Calculated properties

Crystal & Space group & System & Method & Remark & Result \\
\hline
W2Fe6SiGe3 & I4mm & +2.4% biaxial strain in the (001) plane & r2SCAN meta-GGA & doubtful & E(ε) − E(0) 17.12 meV per atom \\
beta-quartz silica & - & uniaxial [0001] strain of -1.2% & r2SCAN meta-GGA & - & E(ε) − E(0) 0.642 meV per atom; uniaxial stress σ (positive in tension) -1.241 GPa \\
rhombohedral Hg2Cd3Te5 & R3m & (11-20) plane strained biaxially by +2% & PET-OMAD-S (machine-learned potential) & - & E(ε) − E(0) 5.317 meV per atom; ⟨σ∥⟩ (tension positive) 1.255 GPa \\
ZrTiSe2S2 & P2/m & +1.5% biaxial strain in the (100) plane, other dimensions held & r2SCAN+D3(BJ) & - & E(ε) − E(0) 4.590 meV per atom; ⟨σ∥⟩ (tension positive) 2.297 GPa \\
beta-beryllium oxide & - & (001) plane strained biaxially by +0.5% & PET-OMAD-S+D3(BJ) (machine-learned potential) & - & E(ε) − E(0) 0.429 meV per atom; ⟨σ∥⟩ (tension positive) 1.950 GPa \\
beta-PbO2 & P42/mnm & +3% shear strain between [001] and [110] & DFT (PBEsol) & - & E(ε) − E(0) 1.748 meV per atom; shear stress component 1.313 GPa \\
ZrTiTa2N4 & Pmm2 & +1% biaxial strain in the (001) plane & PET-OMAD-S (machine-learned potential) & - & E(ε) − E(0) 3.624 meV per atom; ⟨σ∥⟩ (tension positive) 5.482 GPa \\
monoclinic SnGeSi4N8 & Pm & uniaxial [100] strain of +1% & DFT (PBEsol) & - & E(ε) − E(0) 0.637 meV per atom; uniaxial stress σ (positive in tension) 1.888 GPa \\
tetragonal FePt3 & I4/mmm & (001) plane strained biaxially by -0.75% & EAM (force field) & - & E(ε) − E(0) 1.174 meV per atom; ⟨σ∥⟩ (tension positive) -1.819 GPa \\
orthorhombic Sc3InAl2N6 & Amm2 & uniaxial [010] strain of +1.2% & r2SCAN meta-GGA & - & E(ε) − E(0) 1.236 meV per atom; uniaxial stress σ (positive in tension) 3.215 GPa \\
tetragonal YSc2InN & P4/mmm & (100) biaxial strain, ε∥ = +3%, ε⊥ = 0 & MACE-MPA-0 (machine-learned potential) & - & E(ε) − E(0) 20.34 meV per atom; ⟨σ∥⟩ (tension positive) 5.278 GPa \\
tetragonal MgCd2Hg2Te5 & I-4m2 & uniaxial [001] strain of +1% & PET-MAD-S 1.6 (machine-learned potential) & - & E(ε) − E(0) 0.200 meV per atom; uniaxial stress σ (positive in tension) 0.189 GPa \\
rhombohedral Cd5SSeTe3 & R3m & (0001) plane strained biaxially by +4.5% & PET-OMat-S (machine-learned potential) & - & E(ε) − E(0) 26.75 meV per atom; ⟨σ∥⟩ (tension positive) 2.743 GPa \\
triclinic C12H10Cl2HgN2O4 & P-1 & (001) biaxial strain, ε∥ = -4.5%, ε⊥ = 0 & rVV10 & - & E(ε) − E(0) 6.969 meV per atom; ⟨σ∥⟩ (tension positive) -2.588 GPa \\
Ti2Pt3 & Cmcm & +1.6% uniaxial strain along [001] & PET-MAD-S 1.6 (machine-learned potential) & - & E(ε) − E(0) 2.796 meV per atom; uniaxial stress σ (positive in tension) 3.594 GPa \\
rhombohedral bismuth selenide & - & uniaxial [1-100] strain of -1.5% & r2SCAN+D3(BJ) & - & E(ε) − E(0) 1.349 meV per atom; uniaxial stress σ (positive in tension) -0.970 GPa \\